Simulation summary

Q: What does r2SCAN give for Al2Ir6Sc6CsTe2 (P-4m2, No. 115) (remark: the magnetic order is undecided)?
A: The maximum atomic magnetic moment μ_max is 0.05 μ_B, the μ0M is 0.02 T and the absolute spin polarisation at the Fermi level is 12 %.

Q: What does r2SCAN give for CoFeTaTiAs2 (P2_1/m, No. 11)?
A: The maximum atomic magnetic moment μ_max is 2.42 μ_B, the μ0M is 0.00 T, the absolute spin polarisation at the Fermi level is 0.00 % and the energy by which FM order is favored over the best competing order is -24 meV per magnetic atom.

Q: What does r2SCAN give for Pt4NiCo4 (C2/m, No. 12)?
A: The maximum atomic magnetic moment μ_max is 2.16 μ_B, the μ0M is 1.00 T, the absolute spin polarisation at the Fermi level is 60 % and the energy by which FM order is favored over the best competing order is 33 meV per magnetic atom.

Task: estimate the r2SCAN result for Al5MnTaSi (P4/mmm, No. 123).
Answer: maximum atomic magnetic moment μ_max 2.51 μ_B, μ0M 0.21 T, absolute spin polarisation at the Fermi level 38 % and energy by which FM order is favored over the best competing order 34 meV per magnetic atom

Task: estimate the r2SCAN result for L12 Ni3Pt (Pm-3m).
Answer: maximum atomic magnetic moment μ_max 0.91 μ_B, μ0M 0.70 T, absolute spin polarisation at the Fermi level 76 % and energy by which FM order is favored over the best competing order 83 meV per magnetic atom
In the lab, it shows a saturation moment per atom of 0.38 μB (Cu3Au type (L1_2), ordered, annealed, ordered; extrapolated to 0 K).

Q: What does HSEsol give for Sn8Li6SbBr24 (C2/c, No. 15) (remark: the magnetic order is undecided)?
A: The maximum atomic magnetic moment μ_max is 0.33 μ_B, the μ0M is 0.00 T and the energy by which FM order is favored over the best competing order is 0.0 meV per magnetic atom.

Task: estimate the r²SCAN+rVV10 result for Ba4Pu2HfO10 (P21/c) (remark: the magnetic order is undecided).
Answer: maximum atomic magnetic moment μ_max 3.51 μ_B, μ0M 0.00 T and energy by which FM order is favored over the best competing order 0.0 meV per magnetic atom

Q: What does r²SCAN+rVV10 give for GaCd3Cu8GdGe3Te4Se12 (Cm, No. 8) (remark: the magnetic order is undecided)?
A: The maximum atomic magnetic moment μ_max is 6.99 μ_B, the μ0M is 0.11 T and the energy by which FM order is favored over the best competing order is -1 meV per magnetic atom.

Q: What does r2SCAN give for Ti4LiK2Si8O24 (P-1, No. 2)?
A: The maximum atomic magnetic moment μ_max is 0.59 μ_B, the μ0M is 0.00 T and the energy by which FM order is favored over the best competing order is -1 meV per magnetic atom.

Q: What does HSE06 give for Fe3Ge2O8 (Cmce, No. 64)?
A: The maximum atomic magnetic moment μ_max is 4.02 μ_B, the μ0M is 0.00 T and the energy by which FM order is favored over the best competing order is -6 meV per magnetic atom.

Q: What does r2SCAN give for FeTiN2 (R-3m)?
A: The maximum atomic magnetic moment μ_max is 3.50 μ_B, the μ0M is 0.00 T, the absolute spin polarisation at the Fermi level is 0.00 % and the energy by which FM order is favored over the best competing order is -37 meV per magnetic atom.

Task: estimate the r²SCAN+U result for OsCeRa2O6 (Fm-3m, No. 225).
Answer: maximum atomic magnetic moment μ_max 1.01 μ_B, μ0M 0.00 T and energy by which FM order is favored over the best competing order -14 meV per magnetic atom

Q: What does r2SCAN give for Al6Co8Y9Lu (Pm, No. 6)?
A: The maximum atomic magnetic moment μ_max is 1.41 μ_B and the absolute spin polarisation at the Fermi level is 6 %.

Task: estimate the r2SCAN result for Pd7Ni21B (R-3, No. 148).
Answer: maximum atomic magnetic moment μ_max 0.90 μ_B, μ0M 0.59 T, absolute spin polarisation at the Fermi level 72 % and energy by which FM order is favored over the best competing order 27 meV per magnetic atom

Task: estimate the r²SCAN+rVV10 result for ReLa3O6Cl3 (P6_3/m, No. 176).
Answer: maximum atomic magnetic moment μ_max 0.46 μ_B, μ0M 0.00 T and energy by which FM order is favored over the best competing order -3 meV per magnetic atom

Task: estimate the r2SCAN result for Ni6RuZn (I41/amd).
Answer: maximum atomic magnetic moment μ_max 1.26 μ_B, μ0M 0.65 T, absolute spin polarisation at the Fermi level 52 % and energy by which FM order is favored over the best competing order 11 meV per magnetic atom